First-principles data

Compound & Symmetry & Method & G [GPa] & E-modulus [GPa] \\
\hline
tetragonal Au1 Cr1 Ir1 & P4/nmm, tetragonal & r²SCAN & 77 & 201 \\
tetragonal Al1 Na1 O2 & P4$_1$2$_1$2, tetragonal & r²SCAN & 43 & 110 \\